Simulation summary

PBEsol ΔSCF on r2SCAN+rVV10 geometries run on bare α-Al2O3(0001), surface Al atom (bonded to 5 O; 1.1 Å below the adsorbate-free surface's top heavy atom; one of 2 alike) beside reacted NF3 (split into NO (with O from the slab, with no bond to the surface) and 3 × F (on Al)), coverage 0.73 per nm² (remark: its lab check passed, but had no case like this; its calibration, in a metal, may not carry over; other products may be lower) finished: Al 2p3/2 core-electron binding energy (CEBE) from the adsorbate-free substrate's vacuum level on a scale anchored to one measured line = 78.60 eV